Computed values

At the r2SCAN level, orthorhombic GeSnY2 in Amm2 ((3+3) SL) shows a heat of formation of -0.9 eV per atom.
At the revTPSS level, monoclinic Nb5Ta2V5 in P2/m ((1+1) SL) (remark: doubtful: it includes the strain energy of another functional's geometry) shows a heat of formation of 0.1 eV per atom.
According to r2SCAN, tetragonal Co4Fe in I4/m (remark: doubtful: it includes the strain energy of another functional's geometry) has a heat of formation of 0.0 eV per atom.
According to revTPSS, trigonal AgPt2 in P-3m1 has a heat of formation of 0.0 eV per atom.
According to PET-OMat-S (machine-learned potential), cubic Co2GeLi in Fm-3m has a heat of formation of -0.2 eV per atom.
At the r2SCAN level, LaYIr2As2 in Pmm2 (2 + 2 superlattice) shows a heat of formation of -1.2 eV per atom.
According to RPA@r2SCAN, monoclinic Si3Ta2 in C2/m has a heat of formation of -0.3 eV per atom.
According to PBEsol, orthorhombic AuCoCuNi2 in Pmn2_1 ((2+2) SL) has a heat of formation of 0.1 eV per atom.